revTPSS run on MnPb3S2Te2 (R-3m) finished: computed E_gap = 0.3 eV
revTPSS run on LuFeZn4 (F-43m) finished: density of states within about 0.2 eV of the Fermi energy = 0.401 states/eV per atom, spin polarization near E_F = -83.72 %, max. atomic spin moment m_s = 1.769 μB
r²SCAN run on V4Mo3Mn (P4/mmm) finished: mass density = 8.268 g cm⁻³, mean distance to the closest neighbouring atom = 2.599 Å, unit cell dimension a = 3.012 Å, cell length c = 12.10 Å, average Mn-site bond length (8 nearest neighbors) = 2.549 Å
HSE run on Cd3GeO (Pm-3m), same cell size and shape as Ca3GeO finished: density of states within about 0.2 eV of the Fermi energy = 0.316 states/eV per atom